DFT results

Calculations on an O atom (bonded to 2 In and 1 Ga; to 3 In and 1 Ga without the defect; 2.53 Å from the defect) at interstitial H (charge -1; as H on metal; nearest metals In at 1.7 Å, In at 2.3 Å, Ga at 3.0 Å, In at 3.1 Å and Ga at 3.1 Å) in indium gallium oxide (amorphous, 1 In per 2 Ga) with DFT-r2SCAN (remark: such values missed their lab check; a learned potential made the glass; usually not the lowest form at this charge) yield an oxygen-17 quadrupolar coupling C_Q of 3.76 MHz and a ηQ of 0.68.

With HSE06-D3(BJ)//r2SCAN+rVV10, we obtain for the reaction Si3H8(g) → SiH(SiH3)2* + H* (dissociative adsorption) at two top atoms that face each other across a trough (bare Si and bare Si) on otherwise H-covered Si(110) (1.25 nm² cell) (remark: not checked against measurements) a binding energy before reaction (negative if bound) of -0.61 eV and an energy of the product relative to the separated reactants of -2.84 eV.

Calculations on non-polar orthorhombic (Pbcn) Hf0.5Zr0.5O2 with La on 3.12% of the cation sites and F on 1.56% of the anion sites (stress-free, one quasi-random Zr16Hf15LaO63F cell) with HSE06 on r2SCAN+rVV10 geometries (remark: not checked against measurements) yield a total energy difference with respect to the polar Pca2_1 polymorph of 16.4 meV per formula unit.

With ωB97M-V/SMD//B3LYP-D4, we obtain for Si-O bond cleavage in the Si(OH)3-OC(O)CH3 cluster model of deposited SiO2 by HF in aqueous solution (3 further explicit waters, etchant at 1 mol/L, associative path) (remark: this method missed its lab check; the change with temperature is unreliable) a Gibbs free energy of activation ΔG‡ at 80 °C for the greatest climb from the reactants or any previously reached minimum of 49.5 kJ/mol and a log10 k (Eyring, per bond, k in s⁻¹, 80 °C, 1 M etchant) of 5.6.

Calculations on an ordered alloy with C on 1 of 16 Ge sites in Ge (Fd-3m) (neutral Ge15C cell of symmetry F-43m, in tension along [111], other stresses relaxed) with DFT-r2SCAN yield an elastic strain energy per atom under a tensile strain of 1% of 1.0 meV atom⁻¹, an elastic strain energy per atom under a tensile strain of 2.5% of 6.0 meV atom⁻¹, an elastic strain energy per atom under a tensile strain of 5% of 23.4 meV atom⁻¹, an elastic strain energy per atom under a tensile strain of 7.5% of 50.4 meV atom⁻¹, an elastic strain energy per atom under a tensile strain of 10% of 84.3 meV atom⁻¹ and an elastic strain energy per atom under a tensile strain of 12.5% of 121.3 meV atom⁻¹.

Calculations on substitutional Te on the O site (Te_O) in bixbyite In2O3 (net spin 1 μB at charge +3 and 0 μB at charge +2, in a metastable form at charge +3) with DFT-r2SCAN (remark: it has rearranged away from the named sites; one charge is never the lowest (negative U); this method missed its lab check) yield a charge-state transition level (3+/2+) referenced to the VBM of 0.19 eV and a charge-state transition level (3+/2+) under the CBM of 1.48 eV.

With DFT-r2SCAN, we obtain for polar orthorhombic (Pca21) ZrO2 with Be on 3.12% of the cation sites and compensating vacancies on 1.56% of the O sites ((111) film at 0% biaxial strain, one quasi-random Zr31BeO63 cell, uniform polarization reversal with the polar and spacer layers swapping roles) (remark: the same calculation in r2SCAN+rVV10 missed its lab check; real films switch at far lower fields) an Ec (intrinsic, max. path slope, forward) of 7.1 MV/cm and an intrinsic coercive field from the maximum slope of the switching path, backward of 8.4 MV/cm.

With ωB97M-V//ωB97X-D3(BJ), we obtain for the gas-phase dissociative electron attachment e⁻ + Mg(NH2)(NHtBu) → Mg(NH2)⁻ + NHtBu (remark: not checked against measurements) a thermodynamic energy threshold E_thr at 0 K of 2.32 eV.

Calculations on the gas-phase protolysis Sn(CH3)(NH2)3 + NH3 → Sn(NH2)4 + CH4 with PW6B95-D3(BJ)//ωB97X-D3(BJ) (remark: the same calculation in ωB97M-V missed its lab check on activation energies) yield an activation enthalpy at 298 K relative to the separated reactants on the singlet surface of 151.3 kJ/mol.

Calculations on interstitial N (N_i) in cubic MgZn3Se4 (#215) (an ordered alloy) with DD-RSH-CAM yield a shortest N–Se separation, defect charge +1 of 1.73 Å, a shortest N–Se separation, defect charge 0 of 1.83 Å and a shortest N–Se separation, defect charge -1 of 1.93 Å.

With DD-PBE0 on HSE06 geometries, we obtain for Hf on C's site in C (Fd-3m) (charge -1, spin 1/2, about D2d symmetry) a total net spin on carbon atoms of 0.62 electrons and a total net spin on hafnium atoms of 0.38 electrons.

With DFT-r2SCAN, we obtain for an O atom (bonded to 2 Ga and 1 Zn; 3.23 Å from the defect) at an O vacancy (charge +2; the missing O was bonded to 2 Ga and 1 Zn; nearest metals Ga at 2.3 Å, Zn at 2.4 Å, Ga at 2.6 Å, Ga at 3.5 Å and Ga at 3.6 Å) in amorphous indium gallium zinc oxide with an atomic ratio of In:Ga:Zn = 1:4:1 (remark: such values missed their lab check; a learned potential made the glass) an oxygen-17 quadrupolar coupling C_Q of 5.82 MHz and a ηQ of 0.83.

Calculations on Pd on Si's site in β-Si3N4 (P63/m) (charge 0, spin 1, about C1 symmetry, nucleus: Pd with 4 N at 1.88 to 2.05 Å, part of the defect and with the most spin) with DD-PBE0 on HSE06 geometries (remark: the ground state is unsure) yield a spin-up minus spin-down electron count in the atom's Voronoi cell of 0.829 electrons.

With unimolecular rate theory on ωB97M-V//PBE0-D3(BJ), we obtain for gaseous RhH(PF3)4 (10 Pa in 100 Pa of N2) (remark: this method missed its lab check on main-group rates) an upper bound on the total one-step unimolecular decomposition rate constant, as log10(k/s⁻¹), at 100 °C of 2.6.

Calculations on an In atom (bonded to 5 O; 3.83 Å from the defect) at an O vacancy holding two H (charge 0; as one H on metal and a hydroxyl; the missing O was bonded to 3 In; nearest metals In at 2.0 Å, In at 2.2 Å, In at 2.3 Å, Zn at 3.0 Å and In at 3.2 Å) in glassy InGaZnO4 with LAK on r2SCAN geometries (remark: such values missed their lab check, which had only other elements; a learned potential made the glass; includes a lasting rearrangement of the glass) yield a C_Q(¹¹⁵In) of 336 MHz.

With transition-state theory on r2SCAN+rVV10, we obtain for the reaction C2H5* → H* + C2H4(g) (β-hydride elimination; the group's β H atom goes to a surface Al atom that is two bonds from its site) at two neighbouring top atoms (Al-C2H5 and Al-H) on H-terminated AlN(0001) apart from the reaction site (H on three top atoms in four, 1.00 nm² cell) (remark: not checked against measurements; the products lie above the transition state) a common logarithm of the reaction rate constant over the barrier (s⁻¹) at T = 1100 °C of 10.1, a common logarithm of the reaction rate constant over the barrier (s⁻¹) at T = 1350 °C of 10.7 and a common logarithm of the reaction rate constant over the barrier (s⁻¹) at T = 1600 °C of 11.1.

With DFT (LDA), we obtain for wurtzite ZnS with 16.7% Mg on the cation sublattice (stress-free, one quasi-random Zn40Mg8S48 cell) (remark: not checked against measurements) a unit-cell dimension a of 3.777 Å and a lattice parameter c of 6.187 Å.

With B2GP-PLYP-D3(BJ)//ωB97X-D3(BJ), we obtain for the gas-phase dissociative ionization e⁻ + Rh(iPr-amd)(C2H4) → Rh(C2H4) + iPr-amd⁺ (rearranged) + 2 e⁻ (iPr-amd: N,N'-diisopropylacetamidinato) (remark: not checked against measurements) a thermodynamic energy threshold E_thr at 0 K of 8.84 eV.

Calculations on vacancy-mediated migration of Li in cubic Mo3Al (#223) (on Mo's site, paired with a vacancy of Mo) with RPBE on r2SCAN geometries (remark: not checked against measurements; an upper bound; activation energies built on it missed their lab check) yield an activation energy for migration in the [010] direction of 3.17 eV, an upper-bound activation energy for migration in three dimensions of 3.35 eV and a maximum saddle-point energy of the dopant-moving jumps, with the lowest dopant–vacancy pair as zero of 1.64 eV.

With DFT-HSE06, we obtain for Ga substituting for Hf near the a-HfO2/a-InGa3Zn2O8 interface (1.5 Å into the amorphous HfO2 from interface 2, at a site bonded to 6 O) (remark: one site in one model; a metastable level; includes a wider rearrangement of the stack; this method missed its lab check) an E(0/-1) − EV, with EV of amorphous InGa3Zn2O8 of 1.25 eV, an Ec − E(0/-1), amorphous InGa3Zn2O8 of 1.61 eV, an E(0/-1) − EV, with EV of amorphous HfO2 of 1.18 eV and an Ec − E(0/-1), amorphous HfO2 of 4.38 eV.

Calculations on [Co(H3SiO4)(OH)(H2O)4]⁺ dissolved in water (octahedral, singlet, ligand bound by 1 O, protonated at O ×3; ligand, in any protonation state: silicate) with ωB97M-V/SMD//B3LYP-D4 with no outer waters yield a Wiberg index of the cobalt–oxygen bond to the ligand of 0.48, a Wiberg index for the cobalt–hydroxide bond of 0.55, a lowest Wiberg index between cobalt and an aqua ligand of 0.25 and a max Wiberg BO for Co–aqua bonds of 0.34.

With r2SCAN+rVV10, we obtain for the reaction O-SiH2(NEt2)* + OH → O-SiH2(OH)* + NEt2 (ligand's substitution by a radical; following O-H* + SiH2(NEt2)2 → O-SiH2(NEt2)* + HNEt2; the grafted Si is bonded to one O of the surface) on silanol-terminated SiO2(101) in the α-cristobalite structure, αOH = 4.9 OH/nm² (single silanols only) (1.63 nm² cell) (remark: not checked against measurements; no saddle was found) an activation energy relative to the initial point of the path of 0.00 eV and an overall barrier height, largest energy difference between any state and a later, higher one, counting desorption of 0.78 eV.

With HSE06 ΔSCF on r2SCAN geometries, we obtain for a Zn atom (neighbours O at 1.88, 1.90, 1.94 and 2.31 Å; nearest metal In at 3.09 Å) in amorphous indium gallium zinc oxide with an atomic ratio of In:Ga:Zn = 2:3:1 (defect-free, quenched sample 5) (remark: not checked against measurements; a learned potential made the glass) a Zn 2p core-level binding energy shift relative to the Zn average in the defect-free film of 0.36 eV.

Calculations on an O atom (bonded to 1 Ga and 2 Zn; 3.51 Å from the defect) at interstitial H (charge -1; as H on metal; nearest metals Ga at 1.6 Å, Zn at 2.5 Å, Zn at 3.0 Å, Zn at 3.1 Å and Zn at 3.2 Å) in gallium zinc oxide (amorphous, 2 Ga per 1 Zn) with HSE06 on r2SCAN geometries (remark: such values missed their lab check; a learned potential made the glass; usually not the lowest form at this charge) yield an oxygen-17 quadrupolar coupling C_Q of 3.80 MHz.

Calculations on rhombohedral GeTe (#160) (polar rhombohedral structure, in biaxial tension in (10-10), equal strains in the plane, free along its normal) with DFT-r2SCAN yield a volumetric strain under a biaxial strain of 0.8% of 1.1 %, a volumetric strain under a biaxial strain of 2% of 2.8 % and a volumetric strain under a biaxial strain of 4% of 5.7 %.

With ωB97M-V/SMD//B3LYP-D4, we obtain for the second transition state in the aqueous acid hydrolysis of the Ge-O bond of Ge(OH)3-OGe(OH)3 (a cluster model of GeO2) by H3O⁺ (6 further explicit waters, etchant at 1 mol/L, associative path; at this point: H transfer) a Ge-O Wiberg bond order (bond to the leaving group) of 0.52, an IAO partial charge of the central Ge of 1.75 e and an IAO atomic charge on the departing O atom of -0.85 e.

Calculations on a Zn–Zn defect pair (Zn_Ga–Zn_Ga) in GaN (charge -1, spin 1/2, about Cs symmetry, nucleus: N with 2 Ga at 1.92 to 1.93 Å and 2 Zn at 2.06 to 2.07 Å, with the most spin) with PBEsol on HSE06 geometries yield an isotropic hyperfine parameter A_iso of ¹⁴N of 9.93 MHz, a nitrogen-14 anisotropic hyperfine parameter (A∥ − a)/2 of 15.8 MHz, a quadrupolar coupling constant CQ for nitrogen-14 of 1.99 MHz and a spin-up minus spin-down electron count in the atom's Voronoi cell of 0.334 electrons.

With r2SCAN on HSE06 geometries, we obtain for a N–Y defect pair (N_O–Y_Hf) in tetragonal HfSiO4 (#141) (charge 0, spin 1, about Cs symmetry, nucleus: Si with 3 O at 1.58 to 1.60 Å and 1 N at 1.77 Å, 1.77 Å from the atom with the most spin) a spin-up minus spin-down electron count in the atom's Voronoi cell of -0.006 electrons.

Calculations on polar Pca2₁ ZrO2 containing Sr on 6.25% of cation sites together with compensating O-site vacancies on 3.12% of O sites ((111) film at -2% biaxial strain, one quasi-random Zr30Sr2O62 cell, uniform polarization reversal with oxygen crossing the cation planes, through Pbcm) with DFT-r2SCAN (remark: not checked against measurements) yield a polarization switching barrier of 117.3 meV per formula unit, a total energy change on polarization reversal with the dopant configuration frozen of 2.5 meV per formula unit and a spontaneous polarization Ps (half the switched charge along c) of 63.8 μC cm⁻².

With r2SCAN+rVV10, we obtain for the reaction O-H* + ZrCp(NMe2)3 → O-Zr(C5H5)(NMe2)2* + HNMe2 (first ligand exchange) on hydroxylated monoclinic ZrO2(-111), with 4.5 bridging OH per nm² (1.33 nm² cell) (remark: this method missed its lab check on barriers; the path ends above the lowest product, and the step's own rise may be far lower; the saddle covers only part of the step; the saddle may be that of another motion) an overall barrier height, largest energy difference between any state and a later, higher one, counting desorption of 0.27 eV.

With DFT-r2SCAN, we obtain for TaAl3 (I4/mmm) (D022 structure, in tension along [100], other stresses relaxed) (remark: past the first instability in r2SCAN) a true stress at 13.8% tensile strain of 23.3 GPa, a true stress at 14.6% tensile strain of 23.6 GPa, a true stress at 15% tensile strain of 23.5 GPa, a true stress at 15.6% tensile strain of 23.1 GPa, a true stress at 16.2% tensile strain of 20.7 GPa and a true stress at 17.5% tensile strain of -1.98 GPa.

With LAK on r2SCAN geometries, we obtain for an O atom (bonded to 3 Ga; 3.12 Å from the defect) at interstitial H (charge -1; as a hydroxyl; nearest metals Ga at 2.5 Å, Ga at 2.5 Å, Ga at 2.6 Å, Ga at 2.6 Å and Ga at 3.0 Å) in amorphous In-Ga oxide (In:Ga = 1:5) (remark: such values missed their lab check; a learned potential made the glass; metals trap two of the electrons, and in HSE06 such forms are almost never as stable as charge +1) an oxygen-17 quadrupolar coupling C_Q of 4.77 MHz.